reaction [TaO(OH)3(H2O)2] + C6H8O7 ⇌ [Ta(C6H6O7)(OH)3(H2O)] + 2 H2O in aqueous solution, ligand, in any protonation state: citrate / PBE0-D3(BJ)/SMD//B3LYP-D4 with no outer waters (remark: not checked against measurements, and ωB97M-V/SMD's mean absolute error on binding constants is 8.1 log units) / log K at 25 °C 14.0
[TaOF3(OH)(H2O)]⁻ + HF = [TaF4(OH)2]⁻ + H2O (aqueous) / ωB97M-V/C-PCM//B3LYP-D4 with no outer waters (remark: not checked against measurements, and ωB97M-V/SMD's mean absolute error on binding constants is 8.1 log units) / log K at 25 °C 11.9
[Ta(O2)2(OH)2(H2O)]⁻ + H2O2 = [Ta(O2)3(H2O)2]⁻ + H2O (aqueous), ligand, in any protonation state: peroxide / r2SCAN-D4/SMD//B3LYP-D4 with 12 explicit outer waters (remark: not checked against measurements, and ωB97M-V/SMD's mean absolute error on binding constants is 1.8 log units) / log K at 25 °C 4.4
reaction [Ti(OH)4(H2O)2] + C5H2F6O2 ⇌ [Ti(C5HF6O2)(OH)3(H2O)] + 2 H2O in aqueous solution, ligand, in any protonation state: hexafluoroacetylacetonate / PBE0-D3(BJ)/SMD//B3LYP-D4 with 12 explicit outer waters (remark: not checked against measurements, and ωB97M-V/SMD's mean absolute error on binding constants is 1.8 log units) / log K at 25 °C 14.9
ligand-exchange equilibrium [Ti(OH)4(H2O)2] + C7H6O2 ⇌ [Ti(C7H5O2)(OH)3(H2O)2] + H2O in water, ligand, in any protonation state: benzoate / PBE0-D3(BJ)/SMD//B3LYP-D4 with 12 explicit outer waters (remark: not checked against measurements, and ωB97M-V/SMD's mean absolute error on binding constants is 1.8 log units) / log K at 25 °C 7.2
solution-phase reaction H2O2 + [MoO3(O2)]²⁻ → H2O + [MoO2(O2)2]²⁻ (solvent: water), ligand, in any protonation state: peroxide / PBE0-D3(BJ)/SMD//B3LYP-D4 with 12 explicit outer waters (remark: not checked against measurements, and ωB97M-V/SMD's mean absolute error on binding constants is 1.8 log units) / log K at 25 °C 5.5
solution-phase reaction H2O2 + [MoO4]²⁻ → H2O + [MoO3(O2)]²⁻ (solvent: water), ligand, in any protonation state: peroxide / DLPNO-CCSD(T)/CBS//B3LYP-D4 plus ωB97M-V/SMD solvation with no outer waters (remark: not checked against measurements, and ωB97M-V/SMD's mean absolute error on binding constants is 8.1 log units) / log K at 25 °C 3.8
reaction [Hf(OH)4(H2O)2] + CH3O3S⁻ + H⁺ ⇌ [Hf(CH3O3S)(OH)3(H2O)2] + H2O in aqueous solution, ligand, in any protonation state: methanesulfonate / LC-ωPBE-D3(BJ)/SMD//B3LYP-D4 with no outer waters and a literature proton hydration energy (remark: not checked against measurements, and ωB97M-V/SMD's mean absolute error on binding constants is 8.1 log units) / log K at 25 °C 8.1
[SiO(OH)3]⁻ + C2H2O4 = [Si(C2O4)(OH)3]⁻ + H2O (aqueous), ligand, in any protonation state: oxalate / r2SCAN-D4/SMD//B3LYP-D4 with 12 explicit outer waters (remark: not checked against measurements, and ωB97M-V/SMD's mean absolute error on binding constants is 1.8 log units) / log K at 25 °C 1.9
reaction [TaO(OH)3(H2O)2] + C2H5NO2 ⇌ [Ta(C2H4NO2)(OH)4] + 2 H2O in aqueous solution, ligand, in any protonation state: acetohydroxamate / ωB97M-V/C-PCM//B3LYP-D4 with no outer waters (remark: not checked against measurements, and ωB97M-V/SMD's mean absolute error on binding constants is 8.1 log units) / log K at 25 °C 11.7
reaction [WO(C6H4O2)(OH)2(H2O)] + C6H6O2 ⇌ [WO(C6H4O2)(C6H5O2)(OH)] + 2 H2O in aqueous solution, ligand, in any protonation state: catecholate / r2SCAN-D4/SMD//B3LYP-D4 with no outer waters (remark: not checked against measurements, and ωB97M-V/SMD's mean absolute error on binding constants is 8.1 log units) / log K at 25 °C 0.3
ligand-exchange equilibrium [Ge(C3H3O4)(OH)3] + C3H4O4 ⇌ [Ge(C3H2O4)2(H2O)2] + H2O in water, ligand, in any protonation state: malonate / r2SCAN-D4/SMD//B3LYP-D4 with no outer waters (remark: not checked against measurements, and ωB97M-V/SMD's mean absolute error on binding constants is 8.1 log units) / log K at 25 °C -1.2
ligand-exchange equilibrium [ReO2F2(OH)(H2O)] + HF ⇌ [ReO2F3(H2O)] + H2O in water / r2SCAN-D4/SMD//B3LYP-D4 with no outer waters (remark: not checked against measurements, and ωB97M-V/SMD's mean absolute error on binding constants is 8.1 log units) / log K at 25 °C 0.8
aqueous equilibrium [TeCl3(OH)(H2O)] + Cl⁻ + H⁺ ⇌ [TeCl4(H2O)2] / r2SCAN-D4/SMD//B3LYP-D4 with no outer waters and a literature proton hydration energy (remark: not checked against measurements, and ωB97M-V/SMD's mean absolute error on binding constants is 8.1 log units) / log K at 25 °C 0.9
the aqueous equilibrium [TiO(OH)4]²⁻ + C3H4O4 ⇌ [TiO(C3H2O4)(OH)2]²⁻ + 2 H2O, ligand, in any protonation state: malonate / LC-ωPBE-D3(BJ)/SMD//B3LYP-D4 with no outer waters (remark: not checked against measurements, and ωB97M-V/SMD's mean absolute error on binding constants is 8.1 log units) / log K at 25 °C 21.9
reaction [TaO(OH)3(H2O)2] + C4H6O5 ⇌ [Ta(C4H4O5)(OH)3(H2O)] + 2 H2O in aqueous solution, ligand, in any protonation state: L-malate / ωB97M-V/SMD//B3LYP-D4 with no outer waters (remark: not checked against measurements, and ωB97M-V/SMD's mean absolute error on binding constants is 8.1 log units) / log K at 25 °C 10.8 / ΔrG° at 25 °C -61.8 kJ mol⁻¹